First-principles data

When AlP (F-43m) with Ge on 3.12% of the Al sites (7.6×10²⁰ cm⁻³) (periodic array of neutral dopants, at the undoped r2SCAN lattice, no spin-orbit coupling) is calculated with TASK on r²SCAN geometries (remark: not checked against measurements; the band is ill-defined, so it's taken as rigid; dopant states pin the Fermi level, so the carrier count is an estimate), the E_F − E_C is 0.124 eV. We ran DD-PBE0 on O-vacancy defect in a-In-Hf-Zn-O of metal composition In:Hf:Zn = 3:1:2 (atomic) (mean over sites, Fermi level at the conduction band minimum, against ½O2) (remark: a learned potential made the glass; not checked against measurements; some of its traps are shallow in r2SCAN, and may ionise in a larger cell; at some sites another trap is over 1 eV lower) and found that its E_f (q = 0) is 3.75 eV. When gaseous SiH3(NC4H8) (name: (pyrrolidino)silane) is calculated with binary-encounter-Bethe (BEB) theory on G0W0 levels//ωB97X-D3(BJ) (remark: not checked against measurements), the energy of the electron-impact ionisation cross-section maximum is 70 eV. When a single interstitial Pd atom in a-Mo2C (relaxed from the largest voids, mean over sites) is calculated with r2SCAN meta-GGA (remark: a learned potential made the glass), the Pd Bader charge at the local minimum is -0.50 e, the atomic volume of Pd at its relaxed site from Bader analysis is 15.4 Å³, the on-site magnetic moment of palladium in its relaxed configuration is 0 μ_B and the first-neighbour distance of the Pd atom at its local energy minimum is 2.18 Å.